DFT results

Nb<sub>3</sub>Si<sub>2</sub> in P4/mbm
functional: rev-vdW-DF2+U
calculated band gap: 0.00 eV

Cs<sub>2</sub>SCl<sub>2</sub>Br<sub>4</sub> in I4/mmm
functional: HLE16
remark: doubtful
hole mass (harmonic mean over directions): 2.006 m_e

NbGaO<sub>2</sub> in R-3m
functional: RPA@r2SCAN
formation energy: -1.76 eV/atom

BaYCo2O5 in P4/mmm, spins alternating (001) planes
functional: MGGAC
magnetic moment: 0.00 μB/atom

Fe5Pt4Ni in Pmmm
functional: MS1
density of states within about 0.2 eV of the Fermi level: 0.590 states/eV per atom
spin polarisation near the Fermi level: -39.49 %
largest spin moment on one atom: 3.089 μB

HfTi<sub>2</sub>Se<sub>6</sub> in P-31m, P-31m order with 67% unlike pairs
functional: LDA
density of states within about 0.4 eV of the Fermi level: 0.365 states/eV per atom

ordered Cd<sub>0.5</sub>Zn<sub>0.5</sub>O in Pmmm, at 8 GPa
functional: HSE06+D3
density: 8.006 g/cm³
mean distance to the nearest neighbour: 2.149 Å
mean distance from the Zn site to its 4 nearest neighbours: 2.110 Å

YBrClI in P-1, +1% uniaxial strain along [010]
functional: r2SCAN+D3(BJ)
electron effective mass: 1.26 m_e

Hf3VC3N in R3m
functional: PBEsol
elastic constant C33: 502.5 GPa
elastic constant C44: 212.7 GPa
Poisson's ratio (Hill average): 0.203
longitudinal speed of sound in a polycrystal: 6.692 km/s
transverse speed of sound in a polycrystal: 4.084 km/s
elastic Debye temperature: 600.9 K

Ti<sub>2</sub>Mo<sub>2</sub>C<sub>3</sub>N in R-3m, on the lattice of Ti2Cr2C3N
functional: vdW-DF2
density of states within about 0.2 eV of the Fermi level: 0.326 states/eV per atom

C<sub>24</sub>H<sub>15</sub>BiF<sub>6</sub>O<sub>8</sub>S<sub>8</sub> in P-1
functional: rVV10
remark: doubtful
hole mass (harmonic mean over directions): 1.956 m_e

Pb<sub>2</sub>SnCdTe<sub>4</sub> in R-3m
functional: SevenNet-0 (machine-learned potential)
volume: 33.0 Å³/atom